Crystal & Space group & System & Theory & Remark & Result \\
\hline
a-InGaZnO$_{4}$ (cooling rate 270 K/ps) & - & Ga atom (bonded to 4 O; 3.72 Å from the defect) at interstitial H (charge -1; as H on metal; nearest metals In at 1.8 Å, Zn at 2.1 Å, In at 2.8 Å, Ga at 3.1 Å and Zn at 3.3 Å) & r2SCAN & not checked against measurements; a learned potential made the glass; usually not the lowest form at this charge; includes a lasting rearrangement of the glass; without the cell's charged background, about 0.2 eV higher per unit of positive charge; with the core hole its sign may differ & initial-state Ga 1s core-level shift (CLS) from the mean Ga binding energy in the defect-free film 0.22 eV; change in the atom's initial-state Ga 1s binding energy on introducing the defect 0.21 eV \\
initially bare Cu(111), after adsorbing 4.6 N per nm² & - & reaction N(g) → N(surface), 0.66 nm² cell & RPBE//r²SCAN+rVV10 & r2SCAN+rVV10 missed its lab check; a rebuilt layer, which a real surface needn't reach & integral reaction energy at this coverage, averaged from zero coverage -3.42 eV \\
gaseous BeMe2 & - & name: dimethylberyllium & ωB97M-V without VV10//ωB97X-D3(BJ) & not checked against measurements & mean electronic polarisability at zero frequency 6.33 Å^3 \\
potassium graphite (KC$_{8}$) & - & r²SCAN geometry, a < b < c setting & r2SCAN & - & G/A (ballistic) across (111) 0.450 ×10¹⁵ S/m² \\
tetragonal LuNi₄As₂ & P4₂/mnm & cell and coordinates from the r²SCAN meta-GGA & PBEsol + Boltzmann transport with a constant mean free path & not checked against measurements & orbital contribution to the transverse MR ratio (3-axis avg., B·λ = 100 T·nm) 3.3 %; orbital contribution to the transverse MR ratio (3-axis avg., B·λ = 1000 T·nm) 58 %; longitudinal Lorentz-force magnetoresistance Δρ/ρ$_{0}$ (three-axis mean, B × mean free path = 100 T nm) 1.6 %; longitudinal Lorentz-force magnetoresistance Δρ/ρ$_{0}$ (three-axis mean, B × mean free path = 1000 T nm) 22 % \\
HF-induced Si–Si bond scission in the silicon model cluster Si(SiH$_{3}$)$_{2}$F–SiH$_{3}$ in the aqueous phase & - & 3 additional explicit water molecules, 1 M etchant, associative mechanism & DLPNO-CCSD(T)/CBS//B3LYP-D4 plus ωB97M-V/SMD solvation & this method missed its lab check; the change with temperature is unreliable; the vibrations don't confirm a saddle & log10 of the reaction rate per bond in 1/s from the Eyring equation at 80 °C with 1 M etchant -3.9 \\
gas-phase RuF₅ + SiCl₃ abstraction product complex before separation into RuF₄ and SiCl₃F & - & quintet & r²SCAN-D4//ωB97X-D3(BJ) & not checked against measurements & H − H(separated reactants) at 298 K -373.8 kJ/mol \\
Si(111), with one CH3 on each top Si atom & - & recoil ejection of Si from the surface, kick along the outward normal to the Si atom, which has 4 Si-Si bonds to the surface and lies 3.09 Å below the highest atom, 1.15 nm² cell at 0 K, one trajectory after a recoil of 16.5 eV & r²SCAN molecular dynamics & - & peak restoring force on Si 6.33 eV/Å; outward z-displacement of Si at max. force 1.96 Å; off-normal flight angle at the point of Si escape 42 °; lateral translational energy of Si upon detachment from the surface 0.19 eV; kinetic energy in the slab upon escape of the silicon atom 4.75 eV; max atomic displacement (slab atoms, at the time of Si escape) 2.26 Å \\
reaction NiCp(NO)* → Ni(cyclo[CCHCHCHCH])(NO)* + H* on Ni/Si-terminated NiSi(111) & - & - & harmonic transition-state theory on RPBE//rev-vdW-DF2 & - & lg(k$_{fwd}$/s⁻¹) at 200 °C -5.8; lg(k$_{fwd}$/s⁻¹) at 300 °C -2.5; lg(k$_{fwd}$/s⁻¹) at 400 °C -0.2; common logarithm of the rate constant of the back reaction in s⁻¹ per site, at 300 °C and unit coverages -1.7; log10 of the fraction of gas-phase collisions with the surface that lead to reaction at 300 °C -8.8 \\
gas-phase dipolar dissociation e⁻ + ZrCl$_{4}$(NH$_{3}$) → ZrCl$_{4}$⁻ + NH$_{3}$⁺ + e⁻ & - & - & B2GP-PLYP-D3(BJ)//ωB97X-D3(BJ) & not checked against measurements & E$_{th}$ (thermochemical, 0 K) 9.49 eV \\
initially bare Al(110), after adsorbing 6.7 H per nm² & - & reaction 1/2 H2(g) → H(surface), 0.90 nm² cell & rev-vdW-DF2//r²SCAN+rVV10 & r2SCAN+rVV10 missed its lab check; a rebuilt layer, which a real surface needn't reach & integral reaction energy at this coverage, averaged from zero coverage 0.00 eV; average reaction energy from 4.4 per nm² to this coverage -0.06 eV \\
pristine wurtzite ZnO(10$\bar{1}$0) & - & reaction ZnCl2* + PMe3(g) → ZnCl2(PMe3)* at a top Zn atom (originally bonded to 3 O), simulation cell with a 1.34 nm² cross-section parallel to the surface & RPBE//r²SCAN+rVV10 & not checked against measurements; a state may be metastable & ΔE$_{uptake}$ of the ligand -0.71 eV \\
gas-phase dipolar dissociation e⁻ + GeH$_{2}$(OH$_{2}$) → GeH$_{2}$⁻ + H$_{2}$O⁺ + e⁻ & - & - & B2GP-PLYP-D3(BJ)//ωB97X-D3(BJ) & not checked against measurements & E$_{th}$ (thermochemical, 0 K) 11.93 eV \\
polar orthorhombic (Pca21) HfO2 with In on 12.5% of the cation sites and compensating vacancies on 3.12% of the O sites & - & stress-free, one quasi-random Hf28In4O62 cell, uniform polarization reversal with oxygen crossing the cation planes, through Pbcm & PBEsol & not checked against measurements & transition-state energy for polarization switching, relative to the initial polar state 154.1 meV per formula unit; energy of the polarization-reversed state with respect to the starting state, for a fixed dopant arrangement 6.8 meV per formula unit; switched charge density along c divided by two (P$_{s}$) 68.9 μC cm⁻² \\
gas-phase reaction HfCpCl3 + Si(OCH3)(OSiH3)3 → Hf(OSi(OSiH3)3)CpCl2 + CH3Cl & - & second reactant: a molecular model of a methoxy group; surface modeled: silica & PW6B95-D3(BJ)//ωB97X-D3(BJ) & not checked against measurements & enthalpy change from reactants to products at 298 K -35.2 kJ/mol \\
hexagonal boron nitride & - & N-site vacancy, at the measured lattice, charge 0, spin 1/2, about Cs symmetry, nucleus: N with 3 B at 1.44 to 1.45 Å, 3.12 Å from the atom with the most spin & r²SCAN on HSE06 geometries & in a test radical the isotropic part was over 25% off the all-electron value & isotropic hyperfine parameter A$_{iso}$ of ¹⁴N 3.91 MHz; axial part b of the ¹⁴N hyperfine interaction (A∥ = a$_{iso}$ + 2b) 0.87 MHz \\